Simulation summary

FeMnAs in P-62m, (10-10)-oriented surface, t_film = 10.7 Å / DFT-r2SCAN / avg. NN distance rNN 2.422 Å / film thickness t from the outermost nuclear positions 9.655 Å / shortest interatomic distance d_min 2.331 Å
RhCoBaGe₂ in I-4m2 / DFT (LDA) / mean density of states in a window of roughly ±0.2 eV centred on EF 0.344 states/eV per atom
Mo₂VTiN₄ in P3m1, (11-20)-oriented surface, t_film = 4.2 Å / HSEsol+SOC (remark: doubtful: it includes the strain energy of another functional's geometry) / surface energy per unit area 2.80 J m-2
alpha-Ti₃C₂Si / DFT-r2SCAN / mean density of states in a window of roughly ±0.4 eV centred on EF 0.302 states/eV per atom
AuPdV in I4mm, (110)-oriented surface, t_film = 3.9 Å / DFT-r2SCAN (remark: doubtful) / largest on-site spin moment 2.390 μB
Al in I4/mmm, (110) surface, 10.0 Å film / DFT-PBEsol / surface energy per unit area 1.08 J m-2 [experimental value: Al (Fm-3m): mean surface energy = 1.14 J/m² (at 23-32% of melting temperature, possibly oxidized surface, void annealing)]
SnGe₃S₂Te₂ in Pm / DFT-r2SCAN / lattice parameter a 6.200 Å / b-axis lattice constant 4.031 Å / lattice constant c 8.819 Å
Ga₇N₂P₃As₂ in P1, substitutional carbon impurity at the nitrogen site (C_N) (site 2 of 2), 1/4 substitution / r2SCAN+D3(BJ)-ATM (remark: doubtful) / substitution energy E_sub 1.79 eV
ZnSr₄ in I4/m, (001)-oriented surface, t_film = 8.0 Å / DFT-r2SCAN / surface energy per unit area 0.53 J m-2
Zn₃CuNb₂ in P6₃/mmc, (10-10)-oriented surface, t_film = 13.0 Å / DFT-HSE06 (remark: doubtful: it includes the strain energy of another functional's geometry) / surface energy per unit area 1.83 J m-2
Pd₂Se₃, neutral palladium-on-selenium antisite (Pd_Se) (3-fold site) in a sheet, 20-atom simulation cell / DFT-HSE06 / ionisation energy 5.45 eV
HgCsFCl₂ in P2₁/m, (010)-oriented surface, t_film = 4.5 Å / DFT-r2SCAN (remark: doubtful: the cells may differ in a second way, such as a distortion that only some of them made, so their differences needn't come from the stated change) / E_vac − E_CBM 2.85 eV
ZnPt₃V₂ in P4/mmm / DFT-r2SCAN / mean density of states in a window of roughly ±0.2 eV centred on EF 0.545 states/eV per atom
Cd2OS in Cmc21, (110) surface, 7.0 Å film / MS-B86bl (remark: doubtful: the cells may differ in a second way, such as a distortion that only some of them made, so their differences needn't come from the stated change) / E_vac − E_CBM 4.29 eV
MoTaO₄ in I4₁md, (110)-oriented surface, t_film = 9.7 Å / DFT-PBEsol / surface energy per unit area 1.34 J m-2
Y2Au2Hg3 in C2/m / PET-MAD-S 1.6 (machine-learned potential) / bulk modulus B 70 GPa
TiNbGe in I4/mmm / DFT-PBEsol / bulk modulus B 155 GPa
Ga₂ScLa in Fm-3m, (110)-oriented surface, t_film = 12.5 Å / DFT-HSE06 / electron work function 3.55 eV
AgCN4H4 in P-1, neutral N-on-Ag antisite, 40-atom cell / r2SCAN+D3(BJ) / net spin magnetisation per cell 2 μB
rhombohedral nickel carbide / PBEsol+DMFT / largest persistent d-electron local moment in the paramagnet 0.062 μB / maximum instantaneous local moment of a d shell 1.051 μB
WRu3Ge4 in R3, neutral Ru vacancy, 32-atom cell, from the pure elements / DFT-PBEsol / formation enthalpy 0.96 eV
MgSn5 in P-62m, (10-10) surface, 14.8 Å film / BEEF-vdW (remark: doubtful) / mean density of states in a window of roughly ±0.2 eV centred on EF 0.467 states/eV per atom
Ga₅Co₄Mn in P4/mmm, (110)-oriented surface, t_film = 5.9 Å / DFT-PBEsol / mean density of states in a window of roughly ±0.2 eV centred on EF 0.818 states/eV per atom / largest on-site spin moment 3.220 μB
CaC₆ in P6₃/mmc, neutral vacant calcium site (Va_Ca), 42-atom cell, Ca-rich growth conditions / PET-OMAD-S (machine-learned potential) / formation enthalpy 0.71 eV
ReCs₃O₄ in I-42m, substitutional barium impurity at the cesium site (Ba_Cs) (site 1 of 2), 1/12 substitution / PBEsol+SOC / net spin magnetisation per cell 0.945 μB / largest on-site spin moment 0.306 μB / magnitude of the largest atomic orbital magnetic moment 0.062 μB
InCuNi₄ in F-43m, neutral indium-on-nickel antisite (In_Ni), 24-atom cell, chemical potentials of the pure elements / DFT-r2SCAN (remark: not the ground state; doubtful) / formation enthalpy 1.00 eV
Zn₂BeSSe₂ in Imm2 / DFT-HSE06 / average volume per atom 19.9 Å³/atom
TlKCl₄ in I4₁/a, (001)-oriented surface, t_film = 3.8 Å / HSE12s / ionisation energy 8.92 eV
Cd₄KRbCs₂Sb₂As₂ in P1 / vdW-DF2 / calculated energy band gap 0.00 eV
TiZrTe₄ in P2/m, neutral zirconium-on-titanium antisite (Zr_Ti), 24-atom simulation cell / optB88-vdW / mean density of states in a window of roughly ±0.4 eV centred on EF 0.442 states/eV per atom
Zr6Bi2As in P31m, Hf substituting for Zr (11-fold site), 1 in 18 / DFT (LDA) / mean density of states in a window of roughly ±0.4 eV centred on EF 0.853 states/eV per atom
CuZr₄Sc in P4/mmm, (110)-oriented surface, t_film = 6.7 Å / DFT-r2SCAN / electron work function 3.52 eV